Computed values

According to TM, monoclinic BaSrAgB2S6 (space group Cm) (remark: doubtful: the cell and its end members may not have kept one structure) has a formation energy referenced to the C2/m phases of Ba2AgB2S6 and Sr2AgB2S6 of 2.508 meV/atom.